Simulation summary

r2SCAN+rVV10 predicts that a surface N atom (bonded to H and Si, and to Si of the adsorbate; donating an H bond to N; level with the adsorbate-free surface's top heavy atom) beside the adsorbed product of the step N-H* + SiI4 → N-SiI3* + HI on β-Si3N4(0001) with 6.0 NH2 and 6.0 NH per nm² (coverage 0.67 per nm²) (remark: the product may have lower forms) has a N-H bond distance of 1.05 Å, a N-Si bond distance of 1.75 Å, a d(N–Si_ads) of 1.67 Å and a H···acceptor distance of the hydrogen bond donated to N of 1.78 Å.
r2SCAN+rVV10 predicts that an N atom (in H5N2Si; bonded to H, N and Si) of the adsorbed product of the step O-SiH3* + N2H4 → O-SiH2(NHNH2)* + H2 (earlier: SiH3(NiPr2) binds at O-H and loses NiPr2 as HNiPr2) on OH-terminated α-cristobalite SiO$_2$(101) bearing 4.9 single Si–OH groups per square nanometer (adsorbed at a surface density of 0.61 × 10¹⁴ per cm²) (remark: the product may have lower forms) has a N-H bond distance of 1.01 Å, an interatomic distance between bonded N atoms of 1.43 Å, a N-Si bond distance of 1.71 Å and a height h above the top non-H atom of the adsorbate-free slab of 2.1 Å.
r2SCAN+rVV10 gives an N atom (in C8H25N4Sn; bonded to H, 2 C and Sn) of reacted Sn(NMe2)4 (turned into C8H25N4Sn (with H from the slab, on Hf and O)) on ($\bar{1}$11) face of monoclinic-phase HfO$_2$ hydroxylated to 2.3 terminal and 2.3 bridging OH nm⁻² with 2.3 coadsorbed H$_2$O nm⁻² (adsorbed at a surface density of 0.76 × 10¹⁴ per cm²) (remark: other products may be lower) a N-H bond distance of 1.02 Å, a N-C bond distance of 1.47 Å, a N-Sn bond distance of 2.47 Å and a height h above the top non-H atom of the adsorbate-free slab of 1.2 Å.
DFT-HSE06 gives N on S's site next to interstitial H in 2H-WS2 [P63/mmc] (2H polytype, at the measured lattice, charge 0, C3v symmetry) a N–H bond length at the defect of 1.014 Å.
r2SCAN+rVV10 predicts that an N atom (bonded to H and 2 Si, and to In of the surface) of intact adsorbed SiMe3(NHSiMe3) on clean InP(110) (adsorbed at a surface density of 0.68 × 10¹⁴ per cm²) has a N-H bond distance of 1.03 Å, a N-Si bond distance of 1.81 Å, a distance from adsorbate N to the bonded surface In atom of 2.50 Å and a height h above the top non-H atom of the adsorbate-free slab of 1.7 Å.